{"compound": "amorphous In-Zn-O with In:Zn = 2:1", "system": "Zn atom (neighbours O at 1.92, 1.96 and 2.01 Å; nearest metal In at 2.73 Å; 1.93 Å from the defect) at an O vacancy with one H 2.6 Å away (charge 0; as H on metal; the missing O was bonded to 3 In and 1 Zn; the metals nearest to the vacant site are In at 1.8 Å, Zn at 1.9 Å, In at 2.2 Å, In at 2.7 Å and In at 3.4 Å)", "method": "r2SCAN", "remark": "not checked against measurements; a learned potential made the glass; the structure isn't a minimum in HSE06; it may ionize in a larger cell; the isotropic part lacks core polarization; this form is never the stable one in HSE06", "isotropic ⁶⁷Zn hyperfine coupling constant [MHz]": 134, "smallest-magnitude principal value of the ⁶⁷Zn hyperfine tensor [MHz]": 122, "principal value of A(⁶⁷Zn) with the second-largest magnitude [MHz]": 128, "largest-magnitude principal value of the ⁶⁷Zn hyperfine tensor [MHz]": 152}
{"compound": "a-InGaZnO (In:Ga:Zn = 1:4:1)", "system": "O atom (bonded to 3 Ga; 2.47 Å from the defect) at interstitial H (charge -1; as H on metal; nearest metals Ga at 1.7 Å, Zn at 1.9 Å, Ga at 2.5 Å, Ga at 2.6 Å and Ga at 3.2 Å)", "method": "r2SCAN", "remark": "such values missed their lab check; a learned potential made the glass; usually not the lowest form at this charge", "¹⁷O quadrupolar coupling constant C_Q [MHz]": -4.86, "η (EFG)": 0.71}